DFT results

Compound & Case & Theory & Remark & Result \\
\hline
bare Si0.5Ge0.5(100), with buckled dimers (p(2×2)) & C atom (bonded to 2 F and C, and to Ge of the surface) of intact adsorbed hexafluorobutadiene, coverage 0.82 per nm² & PBEsol ΔSCF on r2SCAN+rVV10 geometries & its lab check passed, but had no case like this; one random arrangement of the alloy & C 1s core-level binding energy (CLBE, from the surface's pre-adsorption vacuum level, aligned to one measured peak) 293.47 eV \\
clean (0001) surface of titanium & C atom (in C2H6N; bonded to 3 H and N) of reacted SiMe2(NMe2)2 (split into C4H10NSi (on Ti), 2 × H (on Ti) and C2H6N (on Ti)), adsorbed at a surface density of 0.84 × 10¹⁴ per cm² & r2SCAN ΔSCF on r2SCAN+rVV10 geometries & its lab check passed, but had no case like this; other products may be lower & BE(C 1s) relative to the Fermi edge with single-line experimental calibration 285.67 eV \\
bare Mo(110) & C atom (bonded to 2 H, N and C; one of 2 alike) of intact adsorbed HNEt2, coverage 0.89 per nm² & r2SCAN ΔSCF on r2SCAN+rVV10 geometries & its lab check passed, but had no case like this & BE(C 1s) relative to the Fermi edge with single-line experimental calibration 286.05 eV \\
β-Si3N4(0001) with 6.0 OH and 6.0 NH per nm² & C atom (in C8H25N4Zr; bonded to 3 H and N; one of 8 alike) of reacted Zr(NMe2)4 (turned into C8H25N4Zr (with H from the slab, on O)), coverage 0.67 per nm² & PBEsol ΔSCF on r2SCAN+rVV10 geometries & its lab check passed, but had no case like this; the surface is metastable, as it has a lower form; other products may be lower & C 1s core-level binding energy (CLBE, from the surface's pre-adsorption vacuum level, aligned to one measured peak) 290.98 eV \\
C-type (bixbyite) In$_2$O$_3$(111) without adsorbates & C atom (bonded to 3 H and C; 1.5 Å above the adsorbate-free surface's top heavy atom) of intact adsorbed Hf(NEtMe)4, adsorbed at a surface density of 0.56 × 10¹⁴ per cm² & HSE06 ΔSCF on r2SCAN+rVV10 geometries & its lab check passed, but had no case like this & C 1s core-level binding energy (CLBE, from the surface's pre-adsorption vacuum level, aligned to one measured peak) 290.48 eV \\
hydroxylated hexagonal La2O3(0001), with 10.0 OH per nm² & C atom (bonded to H, N and C; one of 2 alike) of intact adsorbed pyridine, coverage 0.83 per nm² & r2SCAN ΔSCF on r2SCAN+rVV10 geometries & its lab check passed, but had no case like this; one of several forms of this termination; the surface is metastable, as it has a lower form; a little less sure, as it converged slowly & C 1s core-level binding energy (CLBE, from the surface's pre-adsorption vacuum level, aligned to one measured peak) 290.23 eV \\
(001)-oriented monoclinic ZrO$_2$ after surface hydroxylation (7.5 × 10¹⁴ OH/cm² in bridging sites) & C atom (in C6H17HfN2O; bonded to 2 H, N and C; one of 2 alike) of the adsorbed product of the step O-Hf(NEtMe)3* + H2O → O-Hf(NEtMe)2(OH)* + HNEtMe (earlier: Hf(NEtMe)4 binds at O-H and loses NEtMe as HNEtMe), adsorbed at a surface density of 0.93 × 10¹⁴ per cm² & PBEsol ΔSCF on r2SCAN+rVV10 geometries & its lab check passed, but had no case like this; the product may have lower forms & C 1s core-level binding energy (CLBE, from the surface's pre-adsorption vacuum level, aligned to one measured peak) 290.21 eV \\
clean (10$\bar{1}$0) surface of wurtzite ZnO & C atom (in CH3; bonded to 3 H, and to Zn of the surface) of the adsorbed product of the step AlMe2(OiPr) → AlMe(OiPr)* + Me*, adsorbed at a surface density of 0.75 × 10¹⁴ per cm² & r2SCAN ΔSCF on r2SCAN+rVV10 geometries & its lab check passed, but had no case like this; the product may have lower forms & C 1s core-level binding energy (CLBE, from the surface's pre-adsorption vacuum level, aligned to one measured peak) 287.85 eV \\
clean (111) surface of iridium & C atom (in C11H10Co2O5; bonded to H, C and 2 Co) of the adsorbed product of the step CCTBA → CO* + C11H10Co2O5* (CCTBA dissociates at its Co-C bond), adsorbed at a surface density of 0.98 × 10¹⁴ per cm² & PBEsol ΔSCF on r2SCAN+rVV10 geometries & its lab check passed, but had no case like this; the product may have lower forms; a charge-transfer final state, so the main line may lie higher & BE(C 1s) relative to the Fermi edge with single-line experimental calibration 283.55 eV \\
HfO$_2$($\bar{1}$11) (monoclinic, hydroxylated, 2.3 terminal OH + 2.3 bridging OH + 2.3 H$_2$O per nm²) & C atom (bonded to 3 H and C; one of 2 alike) of intact adsorbed iPrOH, adsorbed at a surface density of 0.76 × 10¹⁴ per cm² & PBEsol ΔSCF on r2SCAN+rVV10 geometries & its lab check passed, but had no case like this & C 1s core-level binding energy (CLBE, from the surface's pre-adsorption vacuum level, aligned to one measured peak) 290.18 eV \\
(2×2)-O_hcp/Ru(0001) at θ_O = 0.25 & C atom (bonded to 2 F, and to 2 Ru of the surface) of intact adsorbed CF2, adsorbed at a surface density of 0.99 × 10¹⁴ per cm² & RPBE ΔSCF on r2SCAN+rVV10 geometries & its lab check passed, but had no case like this; at best metastable, as a reacted form is lower & BE(C 1s) relative to the Fermi edge with single-line experimental calibration 286.72 eV \\
pristine p(2×2)-reconstructed Ge(100) with buckled dimers & C atom (bonded to 3 H and N; one of 8 alike) of intact adsorbed Zr(NMe2)4, adsorbed at a surface density of 0.78 × 10¹⁴ per cm² & PBEsol ΔSCF on r2SCAN+rVV10 geometries & its lab check passed, but had no case like this & C 1s core-level binding energy (CLBE, from the surface's pre-adsorption vacuum level, aligned to one measured peak) 290.38 eV \\
bare AlN (10$\bar{1}$0) substrate & C atom (in C2H6N; bonded to 3 H and N; C-N 1.46 Å) of reacted Sn(NMe2)4 (split into C4H12N2Sn (on Al and N), C2H6N (on Al and N) and C2H6N (on Al)), adsorbed at a surface density of 0.59 × 10¹⁴ per cm² & PBEsol ΔSCF on r2SCAN+rVV10 geometries & its lab check passed, but had no case like this; other products may be lower & C 1s core-level binding energy (CLBE, from the surface's pre-adsorption vacuum level, aligned to one measured peak) 290.07 eV \\
clean NiSi(010) slab (Miller indices referred to the Pnma cell with b shortest) & C atom (bonded to H and 2 C, and to Si of the surface) of intact adsorbed pyrrole, adsorbed at a surface density of 0.89 × 10¹⁴ per cm² & RPBE ΔSCF on r2SCAN+rVV10 geometries & its lab check passed, but had no case like this; the thin slab distorts; the surface is metastable, as it has a lower form & BE(C 1s) relative to the Fermi edge with single-line experimental calibration 284.54 eV \\
zinc-blende ZnS(110) at one H$_2$S per top Zn, of which 1/3 have split into SH and H & C atom (in C2H6S; bonded to 2 H, C and S) of reacted EtSH (bonded to the surface, from which H2S came loose), adsorbed at a surface density of 0.82 × 10¹⁴ per cm² & HSE06 ΔSCF on r2SCAN+rVV10 geometries & its lab check passed, but had no case like this; the surface is metastable, as it has a lower form; other products may be lower & C 1s core-level binding energy (CLBE, from the surface's pre-adsorption vacuum level, aligned to one measured peak) 290.48 eV \\
clean (0001) surface of cobalt & C atom (in C5H5Co; bonded to H, 2 C and Co; one of 5 alike) of the adsorbed product of the step Co(C5H5)(CO)* → Co(C5H5)* + CO* (earlier: CoCp(CO)2 dissociates at its bond to CO), adsorbed at a surface density of 1.19 × 10¹⁴ per cm² & PBEsol ΔSCF on r2SCAN+rVV10 geometries & its lab check passed, but had no case like this; the product may have lower forms & BE(C 1s) relative to the Fermi edge with single-line experimental calibration 283.97 eV \\
clean (110) surface of tantalum & C atom (bonded to 3 H and C) of intact adsorbed EtSH, adsorbed at a surface density of 0.81 × 10¹⁴ per cm² & PBEsol ΔSCF on r2SCAN+rVV10 geometries & its lab check passed, but had no case like this; at best metastable, as a reacted form is lower; a charge-transfer final state, so the main line may lie higher & BE(C 1s) relative to the Fermi edge with single-line experimental calibration 285.14 eV \\
non-crystalline SiO$_2$ carrying 4.1 fluorine atoms per nm² of surface & C atom (bonded to 3 H and O) of intact adsorbed Hf(MeCp)2Me(OMe), adsorbed at a surface density of 0.69 × 10¹⁴ per cm² & HSE06 ΔSCF on r2SCAN+rVV10 geometries & its lab check passed, but had no case like this; one small patch, and a learned potential made the glass; the surface is metastable, as it has a lower form; partly dissociated, with a bond stretched by over 18% & C 1s core-level binding energy (CLBE, from the surface's pre-adsorption vacuum level, aligned to one measured peak) 292.27 eV \\
hydroxylated α-Al2O3(0001), with 15.3 bridging OH per nm² & C atom (in a molecule with no bond to the surface; bonded to 3 H and N; one of 4 alike) of intact adsorbed Mo(NtBu)2(NMe2)2, coverage 0.73 per nm² & HSE06 ΔSCF on r2SCAN+rVV10 geometries & its lab check passed, but had no case like this & C 1s core-level binding energy (CLBE, from the surface's pre-adsorption vacuum level, aligned to one measured peak) 289.91 eV \\
bare W(110) & C atom (bonded to 2 F and C, and to W of the surface; one of 2 alike) of intact adsorbed hexafluorobutadiene, coverage 0.88 per nm² & PBEsol ΔSCF on r2SCAN+rVV10 geometries & its lab check passed, but had no case like this; at best metastable, as a reacted form is lower & BE(C 1s) relative to the Fermi edge with single-line experimental calibration 287.47 eV \\
bare Si(111), with adatoms and rest atoms (2×2) & C atom (in CO; bonded to O, and to 2 Si of the surface) of reacted CO (inserted into a surface Si-Si bond), coverage 0.65 per nm² & HSE06 ΔSCF on r2SCAN+rVV10 geometries & the real surface's full reconstruction is left out; other products may be lower; less sure, as electrons probably drifted into a level that the hole pulls down & C 1s core-level binding energy (CLBE, from the surface's pre-adsorption vacuum level, aligned to one measured peak) 290.61 eV \\
bare Cu(111) & C atom (bonded to 2 H, N and C; one of 4 alike) of intact adsorbed Hf(NEtMe)4, coverage 0.67 per nm² & PBEsol ΔSCF on r2SCAN+rVV10 geometries & its lab check passed, but had no case like this & BE(C 1s) relative to the Fermi edge with single-line experimental calibration 285.52 eV \\
bare Pt(111) & C atom (bonded to 2 H and C, and to Pt of the surface; one of 2 alike) of intact adsorbed C2H4, coverage 0.94 per nm² & r2SCAN ΔSCF on r2SCAN+rVV10 geometries & - & BE(C 1s) relative to the Fermi edge with single-line experimental calibration 283.30 eV \\
clean diamond(100) in the symmetric-dimer (2×1) structure & surface C atom (bonded to 3 C, and to O of the adsorbate; 0.1 Å above the adsorbate-free surface's top heavy atom) beside reacted EtOH (split into C2H5O (on C) and H (on C)), adsorbed at a surface density of 0.99 × 10¹⁴ per cm² & r2SCAN ΔSCF on r2SCAN+rVV10 geometries & other products may be lower & C 1s core-level binding energy (CLBE, from the surface's pre-adsorption vacuum level, aligned to one measured peak) 291.94 eV; C 1s CLS relative to the substrate component 0.99 eV; C 1s core-level shift excluding final-state screening, relative to the same line of the substrate 0.87 eV; ΔBE_final(C 1s) vs. substrate peak 0.12 eV \\
adsorbate-free cubic-phase TaN(100) with structural distortion & C atom (bonded to 2 H and 2 C; 2.7 Å above the adsorbate-free surface's top heavy atom) of intact adsorbed BuSH, adsorbed at a surface density of 0.65 × 10¹⁴ per cm² & RPBE ΔSCF on r2SCAN+rVV10 geometries & its lab check passed, but had no case like this; the thin slab distorts; the surface is metastable, as it has a lower form; the slab is probably too thin, so it may be 0.4 eV off; the hole is probably overscreened in this small cell & BE(C 1s) relative to the Fermi edge with single-line experimental calibration 286.02 eV \\
am-Ta$_2$O$_5$ with a surface OH concentration of 4.7 per nm² & C atom (bonded to 3 H and C) of intact adsorbed EtSH, adsorbed at a surface density of 0.79 × 10¹⁴ per cm² & PBEsol ΔSCF on r2SCAN+rVV10 geometries & its lab check passed, but had no case like this; one small patch, and a learned potential made the glass; the surface is metastable, as it has a lower form & C 1s core-level binding energy (CLBE, from the surface's pre-adsorption vacuum level, aligned to one measured peak) 289.57 eV \\
bare In$_{0.5}$Ga$_{0.5}$As (110) substrate & C atom (bonded to H, O and 2 C) of intact adsorbed iPrOH, adsorbed at a surface density of 0.69 × 10¹⁴ per cm² & r2SCAN ΔSCF on r2SCAN+rVV10 geometries & its lab check passed, but had no case like this; the alloy is an ordered stand-in & C 1s core-level binding energy (CLBE, from the surface's pre-adsorption vacuum level, aligned to one measured peak) 291.86 eV \\
hydroxylated anatase TiO2(001), with 4.7 terminal OH per nm² & C atom (in C4H10AlO; bonded to 3 H and Al) of the adsorbed product of the step O-H* + AlMe2(OiPr) → O-AlMe(OiPr)* + CH4, coverage 0.78 per nm² & r2SCAN ΔSCF on r2SCAN+rVV10 geometries & its lab check passed, but had no case like this; the real surface's full reconstruction is left out; the product may have lower forms & C 1s core-level binding energy (CLBE, from the surface's pre-adsorption vacuum level, aligned to one measured peak) 288.61 eV \\
bare 4H-polytype SiC(11$\bar{2}$0) & C atom (in C2H3O2; bonded to 2 O and C, and to C of the surface) of reacted acetic acid (split into C2H3O2 (on C and Si) and H (on C)), adsorbed at a surface density of 0.93 × 10¹⁴ per cm² & r2SCAN ΔSCF on r2SCAN+rVV10 geometries & other products may be lower & C 1s core-level binding energy (CLBE, from the surface's pre-adsorption vacuum level, aligned to one measured peak) 293.41 eV; C 1s CLS relative to the substrate component 5.60 eV; C 1s core-level shift excluding final-state screening, relative to the same line of the substrate 4.56 eV; ΔBE_final(C 1s) vs. substrate peak 1.04 eV \\
bare Al(111) & C atom (in C6H14N; bonded to 3 H and C; one of 4 alike) of the adsorbed product of the step SiH3(NiPr2) → SiH3* + NiPr2*, coverage 0.91 per nm² & r2SCAN ΔSCF on r2SCAN+rVV10 geometries & its lab check passed, but had no case like this; the product may have lower forms & BE(C 1s) relative to the Fermi edge with single-line experimental calibration 284.61 eV \\
hydroxylated β-Ga2O3(010), with 5.8 terminal OH and 5.8 bridging OH per nm² & C atom (in C2H6GaO; bonded to 3 H and Ga) of the adsorbed product of the step O-GaMe2* + N2O → O-GaMe(OMe)* + N2 (earlier: GaMe3 binds at O-H and loses Me as CH4), coverage 0.73 per nm² & PBEsol ΔSCF on r2SCAN+rVV10 geometries & its lab check passed, but had no case like this; the product may have lower forms & C 1s core-level binding energy (CLBE, from the surface's pre-adsorption vacuum level, aligned to one measured peak) 289.68 eV \\